Simulation summary

formula, space group, system, method, remark, density of states within about 0.2 eV of the Fermi energy [states/eV per atom], largest on-site spin moment [Bohr magnetons], max. abs. orbital moment on a single atom [Bohr magnetons]
Mn5Co, P-62m, "(10-10) surface, 3.7 Å film", PBEsol+SOC, doubtful, 1.467, 1.931, 0.014